DFT results

Calculations on Ca on Hf's site next to W on Hf's site in monoclinic HfO2 [P21/c] (charge -1, spin 1/2, about C1 symmetry, nucleus: Ca with 7 O at 2.20 to 2.41 Å, part of the defect, 3.28 Å from the atom with the most spin) with HSE06 (remark: the isotropic part lacks core polarization) yield an isotropic ⁴³Ca hyperfine coupling a of -2.23 MHz and an axial ⁴³Ca hyperfine coupling b (A∥ = a + 2b) of -0.27 MHz.
Calculations on Ca on Ga's site next to a vacancy of O in beta-Ga2O3 [C2/m] (charge +2, spin 1/2, on the Ga site with 4 O at a mean 1.84 Å and the O site with 3 Ga at a mean 1.91 Å, about C1 symmetry, nucleus: Ca with 5 O at 2.10 to 2.71 Å, part of the defect, 2.34 Å from the atom with the most spin) with r2SCAN on HSE06 geometries (remark: the isotropic part lacks core polarization) yield an isotropic ⁴³Ca hyperfine coupling a of 3.28 MHz and an axial ⁴³Ca hyperfine coupling b (A∥ = a + 2b) of -0.14 MHz.
Calculations on Ca on Y's site next to Zr on Y's site in cubic Y2O3 [Ia-3] (charge +1, spin 1/2, on the Y site with 6 O at a mean 2.28 Å and the Y site with 6 O at a mean 2.28 Å, about C1 symmetry, nucleus: Ca with 6 O at 2.34 to 2.50 Å, part of the defect, 2.5 Å from the atom with the most spin) with PBEsol on HSE06 geometries (remark: the isotropic part lacks core polarization) yield an isotropic ⁴³Ca hyperfine coupling a of 0.75 MHz and an axial ⁴³Ca hyperfine coupling b (A∥ = a + 2b) of -0.32 MHz.
Calculations on the complex formed by a Ca substitutional on Al and a La substitutional on Al in alpha-Al2O3 [R-3c] (charge 0, spin 1/2, about C1 symmetry, nucleus: Ca with 6 O at 2.03 to 2.47 Å, part of the defect, 2.47 Å from the atom with the most spin) with r2SCAN on HSE06 geometries (remark: the isotropic part lacks core polarization) yield an isotropic ⁴³Ca hyperfine coupling a of 3.29 MHz and an axial ⁴³Ca hyperfine coupling b (A∥ = a + 2b) of -0.31 MHz.
Calculations on interstitial Ca in diamond cubic Si [Fd-3m] (charge 0, spin 1, about C3v symmetry, nucleus: Ca with 10 Si at 2.56 to 2.82 Å, part of the defect and with the most spin) with r2SCAN on HSE06 geometries (remark: probably depends on the cell's size; the isotropic part lacks core polarization) yield an isotropic ⁴³Ca hyperfine coupling a of -0.46 MHz and an axial ⁴³Ca hyperfine coupling b (A∥ = a + 2b) of 0.17 MHz.